RPBE gives Ge diffusion along the coincidence interface of Ir(111) with Ti-terminated TiN(111) (matched at 16:13 surface cells, rotated by 13.9°, TiN strained by 0.8% and 0.8%) (remark: the same calculation in r2SCAN missed its lab check; an idealized interface; metastable, as the host can rebuild around the defect) a migration barrier of the pair of substitutional Ge and a vacancy on Ir sites (along [-101]) of 2.21 eV and a migration barrier of the pair of substitutional Ge and a vacancy on Ir sites (along [1-21]) of 2.21 eV.